At the harmonic transition-state theory on RPBE//rev-vdW-DF2 level, the surface step AlH(CH3)2(ads) → AlH(CH3)(ads) + CH3(ads) on Al/Co-terminated CoAl(110) with a preadsorbed Cl coverage of 6.6 nm⁻² (0.91 nm² of surface per periodic cell) (remark: the barrier may be too high, as the path starts above the reactants' lowest state; further bonds break past the saddle) shows a log10 of the forward rate constant in s⁻¹ (200 °C) of 6.0, a log10 of the forward rate constant in s⁻¹ (300 °C) of 7.0, a log10 of the forward rate constant in s⁻¹ (400 °C) of 7.7 and a log10 of the reaction probability per collision from the gas (300 °C, if the layer doesn't block it) of -4.1. According to r2SCAN, an arsenic substitutional on magnesium (As_Mg) in MgZn3Se4 [P-43m, No. 215] (alloy with an ordered atomic arrangement) has a distance from the As atom to its nearest neighbour, Se (charge +2) of 2.52 Å, a displacement of the As atom from the lattice site (charge +2) of 0.01 Å, a distance from the As atom to its nearest neighbour, Se (charge 0) of 2.60 Å, a displacement of the As atom from the lattice site (charge 0) of 0.66 Å, a distance from the As atom to its nearest neighbour, Zn (charge -1) of 2.44 Å and a displacement of the As atom from the lattice site (charge -1) of 0.82 Å. At the RPBE level, CoSi [P213] (B20 structure, in shear on (001) along [010], other stresses relaxed) shows a true shear stress (at 16.7% shear strain) of 14.3 GPa, a true shear stress (at 17.5% shear strain) of 14.2 GPa, a true shear stress (at 18.4% shear strain) of 13.7 GPa, a true shear stress (at 19.2% shear strain) of 13.0 GPa and a true shear stress (at 21% shear strain) of 10.3 GPa. According to RPBE//r2SCAN+rVV10, the etch step *YF2 + *O + HF(g) + HF(g) → *YF2-F + *O-H + HF(g) (HF splitting its H-F bond over YF2 and O, with a second HF as the proton's relay) on fluorinated bixbyite Y2O3(111) at 9.3 F/nm² (initial-state d(Y–O) = 2.20, 2.22, 2.28, 2.33 Å, d(Y–F) = 2.29, 2.38 Å, 1.94 nm² surface cell) (remark: not checked against measurements; the surface has many forms, and lower ones may exist) has a co-adsorption energy of both molecules before reaction (negative if bound) of -0.38 eV, a reaction energy (from the separated reactants to the separated products) of -1.00 eV, a reaction energy (from the separated reactants to the adsorbed products, before desorption) of -1.56 eV and a desorption energy of the gaseous product of 0.55 eV. At the HISS level, an H interstitial near the HfO2/GaN(0001) interface (1.0 Å from interface 1 into the amorphous HfO2, Ga-polar (0001) GaN/HfO2, 1 O neighbours in charge state +1, 2 Hf in charge state -1, Fermi level at the valence-band maximum of GaN, referenced to H2 molecules) (remark: one site in one model; not converged with the cell's size; not checked against measurements) shows a formation energy (charge -1) of 3.26 eV. According to optB88-vdW//rev-vdW-DF2, Si2Cl6(ads) → SiCl2SiCl3(ads) + Cl(ads) on tetragonal MoSi2(110) (Mo/Si termination) (remark: the same calculation in rev-vdW-DF2 missed its lab check; the barrier may be too low, as DFT didn't follow the whole path; it probably has a faster way to split) has an activation barrier from the adsorbed reactant of 0.06 eV and an energy of the transition state relative to the gas-phase reactant of -2.05 eV. According to HSE06, interstitial H in the Al2O3/Si(001) interface region (3.7 Å into the Si from interface 1, the upper (001) face of Si against Al2O3, bonded to 2 Si at charge +1, bonded to 1 Si at charge -1) (remark: one site in one model; this method missed its lab check) has a transition level above valence band of Si (0/-1) of 0.81 eV, a transition level below conduction band of Si (0/-1) of 0.32 eV, a transition level above valence band of amorphous Al2O3 (0/-1) of 3.01 eV and a transition level below conduction band of amorphous Al2O3 (0/-1) of 2.43 eV. At the LC-ωPBE-D3(BJ)/SMD//B3LYP-D4 level, Si-C bond breaking by H3PO4 in the water-solvated Si(OSiH3)2(OH)-CH3 cluster model of a low-permittivity organosilicate (with 3 extra water molecules treated explicitly, 1 mol L⁻¹ etchant, direct pathway involving no adduct) (remark: this method missed its lab check; the change with temperature is unreliable) shows a log10 of the Eyring rate per bond in s⁻¹ (80 °C, 1 mol/L of etchant) of -16.4 and a log10 of the Eyring rate per bond in s⁻¹ (160 °C, 1 mol/L of etchant) of -13.2. According to ωB97M-V/SMD//B3LYP-D4 with 12 explicit outer waters, [Rh(C3H2O4)(H2O)4]⁺ in aqueous solution (octahedral, singlet, ligand bound by 2 carboxyl O; ligand, in any protonation state: malonate) has a total intrinsic atomic orbital charge on the outer waters of 0.52 e. At the PBEsol on HSE06 geometries level, the lithium-gallium pair (Li_Mg–Ga_Mg) in MgO (net charge -1, spin state S = 1/2, defect symmetry ~C2v) (remark: this charge is never the stable one) shows a net spin on all the Ga atoms of 0.32 electrons, a net spin on all the Li atoms of 0.00 electrons, a net spin on all the Mg atoms of 0.16 electrons and a net spin on all the O atoms of 0.52 electrons. According to HSE06, the phosphorus-boron pair (P_Si–B_C) in 3C-SiC [F-43m, No. 216] (3C polytype, charge +1, spin 1/2, about Cs symmetry, nucleus: P with 3 C at 1.83 Å and 1 B at 1.86 Å, part of the defect, 1.86 Å from the atom with the most spin) (remark: probably depends on the cell's size; the isotropic part lacks core polarization) has an isotropic ³¹P hyperfine coupling a of -45.7 MHz and an axial ³¹P hyperfine coupling b (A∥ = a + 2b) of -1.39 MHz. According to r2SCAN ΔSCF on r2SCAN+rVV10 geometries, an O atom (in C2H5O; bonded to C, and to 2 Hf of the surface) of reacted Si(OEt)4 (split into C6H15O3Si (on Hf and O) and C2H5O (on Hf)) on bare monoclinic HfO2(001) (coverage 0.95 per nm²) (remark: not checked against measurements; the surface is metastable, as it has a lower form; other products may be lower) has a core-level O 1s binding-energy shift (relative to O bonded to C and Si in gaseous Si(OEt)4) of -0.47 eV, an initial-state part of the O 1s shift (relative to O bonded to C and Si in gaseous Si(OEt)4) of 1.36 eV and a final-state (screening) part of the O 1s shift (relative to O bonded to C and Si in gaseous Si(OEt)4) of -1.83 eV. According to harmonic transition-state theory on optB88-vdW//rev-vdW-DF2, the reaction MoO2Br2* → MoOBr2* + O* on Mo(321) precovered with 10.8 H per nm² (1.11 nm² cell) (remark: the same calculation in rev-vdW-DF2 missed its lab check on clean surfaces' barriers; may be too fast, as any rise to the separated fragments isn't counted; further bonds break past the saddle) has a log10 of the reaction probability per collision from the gas (300 °C, if the layer doesn't block it) of 0.0. According to ωB97M-V/SMD//B3LYP-D4 with no outer waters, the aqueous [Sr(C6H5O7)(OH)(H2O)4]²⁻ ion (distorted square antiprismatic, singlet, ligand bound by 1 alcohol OH and 2 carboxyl O, protonated at coordinated alcohol O; ligand, in any protonation state: citrate) has a HOMO energy of -9.372 eV, a LUMO energy (may be a diffuse state) of 0.603 eV, a continuum solvation energy of -816.1 kJ/mol and a dipole moment (about the center of mass) of 19.22 D. According to HSE06 on r2SCAN geometries, a Ga atom (bonded to 4 O at 1.85 to 1.91 Å) in amorphous In-Ga-Zn oxide (In:Ga:Zn = 10:1:1) (defect-free, quenched sample 6) (remark: such values missed their lab check; a learned potential made the glass) has a quadrupole coupling C_Q of ⁷¹Ga of 18.7 MHz. According to r2SCAN, S in place of Si at the coincidence-lattice heterointerface of C54 TiSi2(001) and N-terminated TiN(111) (substituting for Si 2.5 Å from the interface plane, 1 solute per 1.38 nm², 7:19 surface-cell match, 4.2° rotation, TiN strained -3.1% and -3.6%, a < b < c setting) (remark: not checked against measurements; an idealized interface, with no sites tried inside the TiN) has a segregation energy from a substitutional site in bulk TiSi2 (negative if bound) of -0.63 eV. According to RPBE ΔSCF on r2SCAN+rVV10 geometries, a surface Ti atom (bonded to 8 Si, and to N of the adsorbate; 0.1 Å above the adsorbate-free surface's top heavy atom) beside intact adsorbed W(NtBu)2(NMe2)2 on pristine C54 TiSi2(001) (surface coverage 0.64 nm⁻²) (remark: its lab check passed, but had no case like this; the thin slab distorts; the surface is metastable, as it has a lower form; partly dissociated, with a bond stretched by over 18%; its calibration, in a metal, may not carry over; a bond of the surface opens) has a core-level Ti 2p3/2 binding energy (from the Fermi level, calibrated to one measured line) of 454.05 eV. According to r2SCAN on r2SCAN+rVV10 geometries, 2H-WSe2 (P63/mmc) with Cl on 1.56% of the Se sites (5.0×10²⁰ cm⁻³) (bulk layered crystal, periodic array of neutral dopants, at the undoped r2SCAN+rVV10 lattice, no spin-orbit coupling) (remark: not checked against measurements) has an energy of the conduction valley at 0.25 of the way from K to H relative to the band edge (undoped host) of 0.255 eV, a change on doping in the energy of the conduction valley at 0.25 of the way from K to H relative to the band edge of 0.046 eV, a depth of the valence valley at K below the valence band edge (undoped host) of 0.225 eV and a change on doping in the depth of the valence valley at K below the valence band edge of -0.006 eV. At the r2SCAN+rVV10//rev-vdW-DF2 level, Ta(CH3O)3(NH)_ad + H_ad → Ta(CH3O)2(NH)_ad + CH3OH_ad on TaN(10-11) (ε phase, N-terminated) (remark: the same calculation in rev-vdW-DF2 missed its lab check; a lower path, on which other bonds change too, may exist; only an estimate, as no saddle converged) shows an activation barrier from the separately adsorbed reactants of 2.30 eV. According to rev-vdW-DF2, the reaction Al(Me-amd)Cl* → AlCl* + Me-amd* on Al-terminated NiAl(100) (Me-amd: N,N'-dimethylacetamidinate) (remark: this method puts whole depositions too far uphill) has a reaction energy (each species adsorbed separately) of -0.06 eV. At the LAK level, Nb on Hf's site in a stack of amorphous HfO2 and amorphous SiO2 between TiN(001) electrodes with 1.7 more O per nm² (2.6 Å from the electrode's outer plane at interface 1 (with the amorphous HfO2), at a site bonded to 1 N + 6 O, 8.6×10¹³ per cm²) (remark: one site in one model) shows a number of Bader electrons that the electrode gains from the defect of -0.02 and a Bader charge of the Nb atom of 2.48 e. At the LC-ωPBE-D3(BJ)/SMD//B3LYP-D4 level, the aqueous cleavage of the Sc-O bond of Sc(OH)F(H2O)-OSc(OH)2(H2O) (a cluster model of Sc2O3) by F⁻ (3 further explicit waters, etchant at 1 mol/L, a path on which the metal first binds the new group) (remark: this method missed its lab check; includes the metal's uptake of water; the metal may hold too few waters; forms with a further bridge, which can be much lower, were left out) shows a Gibbs energy of the first transition state relative to the separated reactants (Sc-F forms, 25 °C) of -17.3 kJ/mol and a Gibbs energy of the second transition state relative to the separated reactants (Sc-O breaks, 25 °C) of -33.9 kJ/mol. At the HSE06 ΔSCF on r2SCAN+rVV10 geometries level, an F atom (bonded to C; F-C 1.35 Å) of intact adsorbed hexafluorobutadiene on amorphous Al2O3 with 7.2 F per nm² (coverage 0.90 per nm²) (remark: its lab check passed, but had no case like this; one small patch, and a learned potential made the glass; the surface is metastable, as it has a lower form) shows a core-level F 1s binding energy (from the vacuum level of the adsorbate-free surface, calibrated to one measured line) of 693.93 eV. At the rev-vdW-DF2 level, Pt(CH3)2(CO)2* → Pt(CH2)(CH3)(CO)2* + H* on Pt(111) (remark: this method missed its lab check) shows an activation barrier from the adsorbed reactant of 0.87 eV and an energy of the transition state relative to the gas-phase reactant of -1.87 eV. According to optB88-vdW//rev-vdW-DF2, NH2NH adsorbed on the Ir(111) surface with 1.9 preadsorbed Cp ligands per nm² (1.61 nm² of surface per periodic cell) (remark: the same calculation in rev-vdW-DF2 missed its lab check on clean surfaces; the layer has a lower arrangement that the search missed) has a formation energy (against NH3(g) and H2(g)) of 0.84 eV. At the transition-state theory on ωB97M-V//r2SCAN+rVV10 level, the reaction O-Ni(iPr-amd)* + N2H4 → O-Ni(NHNH2)* + HiPr-amd (co-reactant's ligand exchange; following O-H* + Ni(iPr-amd)2 → O-Ni(iPr-amd)* + HiPr-amd; the grafted Ni is bonded to one O and one OH of the surface; iPr-amd = N,N'-diisopropylacetamidinato) on α-cristobalite SiO2(101) surface with a single-silanol density of 4.9 nm⁻² (cell cross-section 1.63 nm² parallel to the surface) (remark: r2SCAN+rVV10 missed its lab check on barriers; a higher saddle may lie on the way; a spin crossing wasn't calculated; the products lie above the transition state; the reference surface isn't in its lowest form; the reference surface relaxed to a lower form; the surface rearranged as it relaxed) shows a log10 of the rate constant of crossing the barrier in s⁻¹ (from the adsorbed state, 400 °C) of 5.3. At the r2SCAN+rVV10 level, chromium in an interstitial position (Cr_i) in Ge4SeS3 [P-1, No. 2] (alloy with an ordered atomic arrangement) (remark: a lower state may be missing) shows a local moment on the Cr atom (charge +2, in its PAW sphere) of 3.16 μB, a local moment on the Cr atom (charge +1, in its PAW sphere) of 3.49 μB, a local moment on the Cr atom (charge 0, in its PAW sphere) of 3.14 μB and a local moment on the Cr atom (charge -1, in its PAW sphere) of 2.89 μB. At the r2SCAN level, the sodium-silver pair (Na_Zn–Ag_Zn) in cubic ZnS (lowest-energy configuration for each charge state) (remark: not checked against measurements) shows a relaxation volume (charge 0) of 20.6 Å³, a slope of the formation energy with tensile biaxial strain in the (001) plane (charge 0, minimum over orientations) of -122 meV/%, a slope of the formation energy with tensile biaxial strain in the (001) plane (charge 0, maximum over orientations) of 2 meV/%, a slope of the formation energy with tensile strain under uniaxial stress along [110] (charge 0, minimum over orientations) of -76 meV/% and a slope of the formation energy with tensile strain under uniaxial stress along [110] (charge 0, maximum over orientations) of 44 meV/%. According to r2SCAN, an O atom (bonded to 2 In and 2 Ga; to 1 In and 2 Ga without the defect; 3.43 Å from the defect) at interstitial H (charge -1; as a hydroxyl; nearest metals Ga at 2.3 Å, Ga at 2.6 Å, In at 2.6 Å, In at 2.9 Å and Ga at 3.1 Å) in indium gallium oxide (amorphous, 1 In per 1 Ga) (remark: not checked against measurements; a learned potential made the glass; metals trap two of the electrons, and in HSE06 such forms are almost never as stable as charge +1; includes a lasting rearrangement of the glass; without the cell's charged background, about 0.2 eV higher per unit of positive charge; with the core hole its sign may differ) has an initial-state O 1s binding-energy shift (relative to its element's mean in the defect-free film) of 0.68 eV and an initial-state O 1s binding-energy shift (relative to the same atom without the defect) of 0.03 eV. At the HSE06 level, one Cl atom replacing one O atom in amorphous In-Zn oxide (In:Zn atomic ratio 1:2) (remark: a learned potential made the glass; not checked against measurements; the sites that gave a value needn't be typical) shows a standard deviation over sites of the reaction energy of filling the O vacancy (from ½Cl2, charge +2 when empty and +1 when filled, Fermi level at the conduction band minimum) of 0.97 eV. At the rev-vdW-DF2 level, an ordered monolayer of the carboxylic acid C11H5F17O2 (R-COOH → RCOO* + ½ H2, R = 1H,1H,2H,2H-perfluorodecyl) on bare W(110) (2.83 molecules per nm², 1 per cell) (remark: a carboxylate has bent over, and binds through its carbon too) shows a mean number of bonds to the surface of 6 per molecule and a mean bond length from the molecule's C to the surface's W of 2.49 Å. At the RPBE level, N diffusion along the coincidence interface of Rh(111) with N-terminated wurtzite AlN(000-1) (coincidence-site match of 4:3 surface cells, θ = 30°, AlN strain -0.1%, -0.1%) (remark: the same calculation in r2SCAN missed its lab check; an idealized interface) shows a segregation energy from its most stable site in bulk Rh (negative if bound) of -0.60 eV.